| formula | space group | method | room-temperature resistivity [μΩ·cm] |
|---|---|---|---|
| intermetallic W$_3$Ta | Ama2, orthorhombic | DFT (r2SCAN) | 34.1 |